{"compound": "Ge3N3Nb2Ti4", "space_group": "#15", "method": "r²SCAN", "V/N [Å3/atom]": 13.3}
{"compound": "intermetallic ScMgZnIn", "space_group": "#47", "method": "r²SCAN", "elastic constant C44 [GPa]": 38.9, "elastic constant C55 [GPa]": 60.6, "elastic constant C66 [GPa]": 65.3}